formula, symmetry, case, functional, remark, result
S3 Se5 W4, "Cm, No. 8", +1.5% (100) biaxial strain, GFN1-xTB (tight binding), -, "theoretical direct gap Eg,dir 1.642 eV"
As1 B4 P1 Sb2, "P4̄2m, No. 111", -, GGA-PBE, -, mass per unit volume 5.273 g/cm³; ⟨dNN⟩ 2.096 Å; unit-cell edge length a 4.968 Å; length of lattice vector c 5.010 Å; average distance from the B site to its 4 nearest neighbors 2.161 Å
W6Ag, Fmmm, -, GGA-PBEsol, -, average DOS within approximately ±0.2 eV of the Fermi level 0.517 states/eV per atom
Nb2 O8 Ru1 W1, "Pmmm, No. 47", -, r²SCAN, -, average DOS within approximately ±0.4 eV of the Fermi level 0.385 states/eV per atom
In3AlP3As, Aem2, -, PET-OMAD-S (machine-learned potential), -, V/N 24.7 Å³ per atom
In2 N5 Sc3, "I4/mmm, No. 139", "biaxially strained by +1.5% in the (110) plane, cell otherwise fixed", GGA-PBEsol, doubtful: the gap is so narrow that the bands may be inverted, electron effective mass 0.24 m₀
hcp Fe, P63/mmc, -, GGA-PBE, -, average DOS within approximately ±0.2 eV of the Fermi level 1.146 states/eV per atom; ⟨vF⟩ 3.887 10⁵ m/s
hcp Sc, P63/mmc, -, GGA-PBE, -, lowest Γ-point phonon frequency excluding acoustic modes (imaginary reported as negative) 130.4 1/cm
SiC, P-6m2, +3.6% biaxial strain in the (0001) plane, rev-vdW-DF2, -, E_strain 69.52 meV atom⁻¹; mean biaxial stress (tension positive) 20.76 GPa
Ag1 Au4 Pd1 Sn2, "R3m, No. 160", -, DFT-LDA, -, theoretical bandgap energy 0.00 eV
Ge4 Si1, "Imma, No. 74", -0.75% (010) biaxial strain, Tersoff (force field), -, V/N 21.8 Å³ per atom
Mn4 V1 W1 Zr2, "R3̄m, No. 166", -, GGA-PBEsol, -, theoretical bandgap energy 0.00 eV